| crystal | case | theory | remark | activation barrier (from the adsorbed state) [eV] | transition-state energy (relative to the separated reactants) [eV] |
|---|---|---|---|---|---|
| α-cristobalite SiO₂(101) slab with 4.9 Si-H terminations per nm² of surface | reaction Si-H* + SiMe3(NMe2) → Si-SiMe3* + HNMe2 (SiMe3(NMe2) = (dimethylamino)trimethylsilane), A = 1.63 nm² per cell | r2SCAN+rVV10 | this method missed its lab check on barriers | 1.93 | 1.50 |